1. TiNbSn<sub>4</sub> [No. 140]: TM density of electronic states g(E) within roughly 0.4 eV on either side of the Fermi level 0.658 states/eV per atom
2. LaTi<sub>2</sub>O<sub>6</sub> [No. 121], strontium-for-lanthanum substitution, 1 out of 4: vdW-DF-C09 density of electronic states g(E) within roughly 0.4 eV on either side of the Fermi level 0.483 states/eV per atom
3. Ni<sub>4</sub>AuGa<sub>3</sub> [No. 123], neutral gallium vacancy (site 3 of 3), 32-atom host supercell: DFT (r2SCAN) density of electronic states g(E) within roughly 0.4 eV on either side of the Fermi level 0.472 states/eV per atom
4. BaPtAl<sub>6</sub> [No. 123]: DFT-LDA density of electronic states g(E) within roughly 0.4 eV on either side of the Fermi level 0.294 states/eV per atom
5. SrPdP [Amm2]: WC density of electronic states g(E) within roughly 0.4 eV on either side of the Fermi level 0.489 states/eV per atom
6. Ir2CoNiAl4 [P4/mmm], Fe substituting for Ni, 1 in 4: HSEsol density of electronic states g(E) within roughly 0.4 eV on either side of the Fermi level 0.178 states/eV per atom, electron spin polarization in an energy window around E<sub>F</sub> 28.25 %, total magnetization of the cell 4.116 Bohr magnetons, largest on-site spin moment 1.331 Bohr magnetons
7. Hf<sub>2</sub>NbC<sub>3</sub> [No. 164], tantalum-for-hafnium substitution, 1 out of 8: DFT (PBEsol) density of electronic states g(E) within roughly 0.4 eV on either side of the Fermi level 0.256 states/eV per atom
8. CeOsSi<sub>3</sub> [No. 107], neutral silicon vacancy (5-fold site), 25-atom host supercell: DFT (r2SCAN) density of electronic states g(E) within roughly 0.4 eV on either side of the Fermi level 1.376 states/eV per atom
9. FeSi-type PtAl, germanium-for-aluminum substitution, 1 out of 16: r2SCAN+SOC density of electronic states g(E) within roughly 0.4 eV on either side of the Fermi level 0.114 states/eV per atom
10. SrMg<sub>6</sub>Al<sub>2</sub> [No. 123]: WC density of electronic states g(E) within roughly 0.4 eV on either side of the Fermi level 0.450 states/eV per atom
11. Ba<sub>2</sub>Zn<sub>3</sub>Ga<sub>4</sub>Sn [No. 115], neutral barium self-interstitial, 30-atom host supercell: DFT (r2SCAN) density of electronic states g(E) within roughly 0.4 eV on either side of the Fermi level 0.277 states/eV per atom
12. CoPt<sub>6</sub>Ni<sub>5</sub> [No. 123], neutral nickel vacancy (site 3 of 3), 48-atom host supercell: r2SCAN+rVV10 density of electronic states g(E) within roughly 0.4 eV on either side of the Fermi level 0.947 states/eV per atom, electron spin polarization in an energy window around E<sub>F</sub> -59.35 %, total magnetization of the cell 35.51 Bohr magnetons, largest on-site spin moment 2.318 Bohr magnetons
13. Mg<sub>8</sub>Pd<sub>2</sub>Sn<sub>3</sub> [No. 65], neutral magnesium vacancy (7-fold site), 26-atom host supercell: DFT (PBEsol) density of electronic states g(E) within roughly 0.4 eV on either side of the Fermi level 0.346 states/eV per atom
14. SrPtSb [P-6m2], neutral Sb vacancy, 24-atom cell: AM05 density of electronic states g(E) within roughly 0.4 eV on either side of the Fermi level 0.522 states/eV per atom
15. IrNi<sub>3</sub>Ge<sub>2</sub> [No. 26], aluminum-for-germanium substitution (next to 4 Ir and 5 Ni), 1 out of 8: DFT (PBEsol) density of electronic states g(E) within roughly 0.4 eV on either side of the Fermi level 0.490 states/eV per atom
16. PdAu<sub>2</sub>Al<sub>6</sub> [No. 12], neutral gold vacancy, 45-atom host supercell: DFT (PBEsol) density of electronic states g(E) within roughly 0.4 eV on either side of the Fermi level 0.333 states/eV per atom
17. Ag<sub>2</sub>CuSbS<sub>4</sub> [No. 121], phosphorus-for-sulfur substitution, 1 out of 16: hybrid DFT (HSE06) density of electronic states g(E) within roughly 0.4 eV on either side of the Fermi level 0.128 states/eV per atom
18. HfPtAl [P-62c], neutral Hf vacancy, 36-atom cell: DFT (r2SCAN) density of electronic states g(E) within roughly 0.4 eV on either side of the Fermi level 0.423 states/eV per atom
19. Pt<sub>3</sub>Pd<sub>2</sub>Zn<sub>4</sub> [No. 164], neutral zinc vacancy (next to 3 Pd, 4 Pt and 1 Zn), 36-atom host supercell: r2SCAN+SOC density of electronic states g(E) within roughly 0.4 eV on either side of the Fermi level 0.342 states/eV per atom
20. ZnGa<sub>5</sub>O<sub>8</sub> [No. 119], neutral oxygen vacancy (next to 3 Ga and 1 Zn), 28-atom host supercell: HSE03 density of electronic states g(E) within roughly 0.4 eV on either side of the Fermi level 0.089 states/eV per atom
21. BaMg<sub>2</sub>PtSi [No. 107]: DFT (r2SCAN) density of electronic states g(E) within roughly 0.4 eV on either side of the Fermi level 0.383 states/eV per atom
22. TaNb<sub>3</sub>W<sub>2</sub>C<sub>3</sub> [No. 156], neutral tantalum antisite on the tungsten site (site 1 of 2), 36-atom host supercell: BEEF-vdW density of electronic states g(E) within roughly 0.4 eV on either side of the Fermi level 0.397 states/eV per atom
23. Ca2MgCu2 [P-3m1], Pb substituting for Mg, 1 in 6: r2SCAN+rVV10 density of electronic states g(E) within roughly 0.4 eV on either side of the Fermi level 0.619 states/eV per atom
24. V4Mo5 [C2/m]: DFT (PBEsol) density of electronic states g(E) within roughly 0.4 eV on either side of the Fermi level 0.683 states/eV per atom